At the HSE06 ΔSCF on r²SCAN+rVV10 geometries level, a Cl atom (in CHCl3MoO2; bonded to Mo; Cl-Mo 2.29 Å; one of 2 alike) of the adsorbed product of the step O-MoCl4* + HCOOH → O-MoCl3(O2CH)* + HCl (earlier: MoCl5 binds at O-H and loses Cl as HCl) on α-cristobalite SiO2(101) surface with 4.9 single silanol groups per nm² (adsorbed at an areal density of 0.61/nm²) (remark: its lab check passed, but had no case like this; the product may have lower forms) shows a Cl 2p3/2 binding energy (referenced to the vacuum level of the adsorbate-free surface, calibrated to one measured line) of 204.90 eV. According to transition-state theory on rev-vdW-DF2//r²SCAN+rVV10, the reaction O-H* + MoOF4 → O-MoOF3* + HF at a full inhibitor layer of aniline (bound by aniline + OH* → C6H6N* + H2O; 4.5 per nm²), less one molecule per cell, on amorphous Al2O3 with 7.2 OH per nm² (1.11 nm² cell, gas at 10 Pa) (remark: not checked against measurements; a higher saddle may lie on the way; one patch of a glass that a learned potential made; the slab has a lower form; with estimated vibrations) has a log10 of the rate constant from the adsorbed state in s⁻¹ at 400 °C of 2.4. According to LC-ωPBE-D3(BJ)/SMD//B3LYP-D4, the Ge–Ge bond-breaking reaction between water and GeH2(GeH3)-GeH3 (a cluster representing germanium) under aqueous conditions with H3PO4 as the assisting species (3 additional explicit water molecules, 1 M etchant, direct pathway without adduct formation) (remark: this method missed its lab check; in ωB97M-V/SMD it lies below a neighboring minimum, so is no barrier from that side) has a relative Gibbs energy of TS2 (hydrogen transfer, 25 °C, separated reactants as zero) of 163.9 kJ mol⁻¹. According to r²SCAN, an O atom (bonded to 1 In, 1 Ga and 2 Zn at 1.91 to 2.19 Å) in InGaZnO4 with an amorphous structure (no defects, quench #3) (remark: such values missed their lab check; a learned potential made the glass) has a ¹⁷O quadrupole coupling C_Q (eQV_zz/h) of 2.57 MHz and an electric field gradient asymmetry parameter of 0.35.